{"compound": "non-polar orthorhombic HfO2 (space group Pbcn) doped with 3.12 cat.% Be and charge-balanced by oxygen vacancies on 1.56% of oxygen sites", "system": "fully relaxed, single Hf31BeO63 SQS", "method": "HSE06 on r2SCAN+rVV10 geometries", "remark": "not checked against measurements", "energy relative to the polar Pca21 phase [meV per formula unit]": 0.5}
{"compound": "tetragonal (P42/nmc) ZrO2 with In on 12.5% of the cation sites and compensating vacancies on 3.12% of the O sites", "system": "stress-free, one quasi-random Zr28In4O62 cell", "method": "HSE06 on r2SCAN+rVV10 geometries", "remark": "the same calculation in r2SCAN+rVV10 missed its lab check", "energy relative to the polar Pca21 phase [meV per formula unit]": -1.6}
{"compound": "Yb-doped tetragonal (P42/nmc) Hf0.5Zr0.5O2 with Yb on 12.5% of cation sites and compensating vacancies on 3.12% of O sites", "system": "fully relaxed, single Hf14Zr14Yb4O62 SQS", "method": "DFT-r2SCAN", "remark": "the same calculation in r2SCAN+rVV10 missed its lab check", "energy relative to the polar Pca21 phase [meV per formula unit]": -6.1}
{"compound": "antipolar orthorhombic (Pbca) HfO2 with Y on 3.12% of the cation sites and Ta on 3.12% of the cation sites", "system": "stress-free, one quasi-random Hf30YTaO64 cell", "method": "r2SCAN+rVV10", "remark": "not checked against measurements", "energy relative to the polar Pca21 phase [meV per formula unit]": -19.9}
{"compound": "Hf0.5Zr0.5O2, antipolar o-phase (Pbca), Sn on 6.25% of cation sites, 3.12% of O sites vacant and uncompensated", "system": "fully relaxed, single Hf15Zr15Sn2O62 SQS", "method": "DFT-PBEsol", "remark": "not checked against measurements", "energy relative to the polar Pca21 phase [meV per formula unit]": -10.0}
{"compound": "non-polar orthorhombic (Pbcn) HfO2 with Zr on 50% of the cation sites, with the dopants filling adjacent cation planes in turn, normal to the polar phase's b axis", "system": "stress-free, Hf16Zr16O64 cell", "method": "HSE06 on r2SCAN+rVV10 geometries", "remark": "not checked against measurements", "energy relative to the polar Pca21 phase [meV per formula unit]": 19.6}
{"compound": "(Al,Ce):Hf0.5Zr0.5O2, tetragonal P42/nmc, 12.5% Al plus 6.25% Ce cation-site substitution with compensating vacancies on 3.12% of O sites", "system": "fully relaxed, single Hf13Zr13Al4Ce2O62 SQS", "method": "DFT (LDA)", "remark": "the same calculation in r2SCAN+rVV10 missed its lab check; the tetragonal cell is distorted, and is tetragonal only on average", "energy relative to the polar Pca21 phase [meV per formula unit]": -53.9}
{"compound": "Pbcn-phase HfO2 with Ga and Nb substituting 12.5% and 12.5% of the cations, respectively", "system": "fully relaxed, single Hf24Ga4Nb4O64 SQS", "method": "DFT (LDA)", "remark": "not checked against measurements", "energy relative to the polar Pca21 phase [meV per formula unit]": 56.8}
{"compound": "antipolar orthorhombic (Pbca) HfO2 with Gd on 3.12% of the cation sites and F on 1.56% of the anion sites", "system": "stress-free, one quasi-random Hf31GdO63F cell", "method": "DFT-r2SCAN", "remark": "not checked against measurements", "energy relative to the polar Pca21 phase [meV per formula unit]": -14.3}
{"compound": "Y,F-codoped t-HfO2 (P42/nmc) with 6.25% Y on the cation sublattice and 3.12% F on the anion sublattice", "system": "fully relaxed, single Hf30Y2O62F2 SQS", "method": "DFT-r2SCAN", "remark": "the same calculation in r2SCAN+rVV10 missed its lab check; the tetragonal cell is distorted, and is tetragonal only on average", "energy relative to the polar Pca21 phase [meV per formula unit]": 68.3}
{"compound": "Be-doped tetragonal (P42/nmc) Hf0.5Zr0.5O2 with Be on 3.12% of cation sites and compensating vacancies on 1.56% of O sites", "system": "fully relaxed, single Zr16Hf15BeO63 SQS", "method": "DFT (LDA)", "remark": "the same calculation in r2SCAN+rVV10 missed its lab check", "energy relative to the polar Pca21 phase [meV per formula unit]": 5.7}
{"compound": "antipolar Pbca ZrO2 co-doped with 6.25% La and 3.12% Ge on the cation sublattice and charge-compensated by 1.56% vacancies on the O sublattice", "system": "fully relaxed, single Zr29La2GeO63 SQS", "method": "DFT-PBEsol", "remark": "not checked against measurements", "energy relative to the polar Pca21 phase [meV per formula unit]": -6.5}
{"compound": "(Al,Ge):ZrO2, tetragonal P42/nmc, 12.5% Al plus 6.25% Ge cation-site substitution with compensating vacancies on 3.12% of O sites", "system": "fully relaxed, single Zr26Al4Ge2O62 SQS", "method": "DFT-PBEsol", "remark": "the same calculation in r2SCAN+rVV10 missed its lab check; the polar phase is strongly distorted; the tetragonal cell is distorted, and is tetragonal only on average", "energy relative to the polar Pca21 phase [meV per formula unit]": -103.2}
{"compound": "calcium-doped ZrO2, antipolar orthorhombic phase (Pbca), 6.25% of cation sites doped, 3.12% of oxygen sites vacant as compensation", "system": "fully relaxed, single Zr30Ca2O62 SQS", "method": "HSE06 on r2SCAN+rVV10 geometries", "remark": "not checked against measurements; the polar phase is strongly distorted", "energy relative to the polar Pca21 phase [meV per formula unit]": -8.0}
{"compound": "tetragonal (P42/nmc) Hf0.5Zr0.5O2 doped with 6.25 at.% Ge (cation basis)", "system": "fully relaxed, single Hf15Zr15Ge2O64 SQS", "method": "r2SCAN+rVV10", "remark": "this method missed its lab check", "energy relative to the polar Pca21 phase [meV per formula unit]": 2.6}
{"compound": "non-polar orthorhombic (Pbcn) HfO2 with Al on 6.25% of the cation sites and compensating vacancies on 1.56% of the O sites, with the dopants filling adjacent cation planes in turn, normal to the polar phase's c axis", "system": "unstrained Hf30Al2O63 supercell", "method": "DFT (LDA)", "remark": "not checked against measurements", "energy relative to the polar Pca21 phase [meV per formula unit]": 107.2}
{"compound": "P21/c monoclinic phase of Hf0.5Zr0.5O2 with Al dopants on 12.5% of cation sites and Nb co-dopants on 12.5%", "system": "fully relaxed, single Hf12Zr12Al4Nb4O64 SQS", "method": "DFT-r2SCAN", "remark": "not checked against measurements", "energy relative to the polar Pca21 phase [meV per formula unit]": -53.5}
{"compound": "ZrO2:Ge (6.25 cat%) in the monoclinic P21/c phase", "system": "fully relaxed, single Zr30Ge2O64 SQS", "method": "HSE06 on r2SCAN+rVV10 geometries", "remark": "not checked against measurements", "energy relative to the polar Pca21 phase [meV per formula unit]": -55.8}
{"compound": "P42/nmc-phase HfO2 with 6.25% Ce on the cation sublattice, dopants filling neighbouring cation planes one by one, the planes normal to the b axis of the polar phase", "system": "unstrained Hf30Ce2O64 supercell", "method": "DFT (LDA)", "remark": "the same calculation in r2SCAN+rVV10 missed its lab check", "energy relative to the polar Pca21 phase [meV per formula unit]": 53.1}
{"compound": "strontium-doped Hf0.5Zr0.5O2, antipolar orthorhombic phase (Pbca), 3.12% of cation sites doped, 1.56% of oxygen sites vacant as compensation", "system": "fully relaxed, single Zr16Hf15SrO63 SQS", "method": "HSE06 on r2SCAN+rVV10 geometries", "remark": "not checked against measurements", "energy relative to the polar Pca21 phase [meV per formula unit]": -10.9}
{"compound": "HfO2:Te (12.5 cat%) in the monoclinic P21/c phase", "system": "fully relaxed, single Hf28Te4O64 SQS", "method": "DFT-r2SCAN", "remark": "not checked against measurements", "energy relative to the polar Pca21 phase [meV per formula unit]": -60.0}
{"compound": "Hf0.5Zr0.5O2 in the orthorhombic Pbcn structure with 9.38% Ti substitution on the cation sublattice", "system": "fully relaxed, single Zr15Hf14Ti3O64 SQS", "method": "DFT-PBEsol", "remark": "not checked against measurements", "energy relative to the polar Pca21 phase [meV per formula unit]": 55.2}
{"compound": "Nd-substituted m-phase HfO2 (P21/c) with a Nd cation fraction of 6.25% and a compensating O-vacancy fraction of 1.56%", "system": "fully relaxed, single Hf30Nd2O63 SQS", "method": "DFT (LDA)", "remark": "not checked against measurements", "energy relative to the polar Pca21 phase [meV per formula unit]": -26.2}
{"compound": "P42/nmc-phase HfO2 with 6.25% W cation substitution compensated by vacancies on 3.12% of the cation sites", "system": "fully relaxed, single Hf29W2O64 SQS", "method": "DFT (LDA)", "remark": "the same calculation in r2SCAN+rVV10 missed its lab check; the tetragonal cell is distorted, and is tetragonal only on average", "energy relative to the polar Pca21 phase [meV per formula unit]": 33.0}